First-principles data

wurtzite InP in P63mc, (10-10) surface, 10.9 Å film / PBE / surface formation energy 0.50 J m-2; vs lab value: InP (F-43m): surface energy = 0.86 J/m² ((110) face, fracture surface energy)
PdPtGeSi in Pmn2<sub>1</sub>, no. 31 / WC / density of electronic states g(E) within roughly 0.4 eV on either side of the Fermi level 0.271 states/eV per atom
NbIrSi in Pnma, no. 62 / PW91 (remark: doubtful: it includes the strain energy of another functional's geometry) / formation energy per atom -0.83 eV/atom
Si<sub>3</sub>CGe<sub>2</sub> in P3m1, no. 156, neutral C<sub>i</sub> defect, 24-atom simulation cell / r²SCAN / density of electronic states g(E) within roughly 0.4 eV on either side of the Fermi level 0.228 states/eV per atom
WMo<sub>2</sub> in Fmmm, no. 69 / PET-OMAD-S (machine-learned potential) / cell volume per atom 15.5 A^3/atom
Ti<sub>3</sub>CN<sub>2</sub> in Immm, no. 71 / PBE / computed energy gap 0.00 eV
NaLiBa<sub>5</sub>CaN<sub>2</sub> in Amm2, no. 38 / PET-OMAD-S (machine-learned potential) / highest Γ-point phonon frequency of the simulation cell 421.7 1/cm / enthalpy of mixing ΔH<sub>mix</sub> from the P-6m2 end members NaLiBa<sub>6</sub>N<sub>2</sub> and NaLiCa<sub>6</sub>N<sub>2</sub> 8.465 meV per atom
Cs<sub>2</sub>BiSbO<sub>4</sub> in C2, no. 5 / MACE-MPA-0+D3(BJ) (machine-learned potential) (remark: doubtful: it relaxed to a cell whose proportions differ from the given one's by over 8%) / bulk elastic modulus 25 GPa
(11-20) InGaP<sub>2</sub> surface in P3m1, no. 156, t<sub>film</sub> = 4.0 Å / PBE / mean NN distance 2.365 Å / slab thickness between the outermost nuclei 2.636 Å / closest atom–atom distance 2.315 Å
LaRh<sub>3</sub>B in Pm-3m, no. 221 / r2SCAN+SOC (remark: doubtful) / density of electronic states g(E) within roughly 0.4 eV on either side of the Fermi level 0.525 states/eV per atom
BiSbSeTe2 in R3m / r²SCAN (remark: doubtful: it includes the strain energy of another functional's geometry) / formation energy per atom -0.24 eV/atom
TaNbMo<sub>2</sub>Al<sub>12</sub> in Pmmm, no. 47 / rev-vdW-DF2 (remark: doubtful: the cells may differ in a second way, such as a distortion that only some of them made, so their differences needn't come from the stated change) / density of electronic states g(E) within roughly 0.4 eV on either side of the Fermi level 0.401 states/eV per atom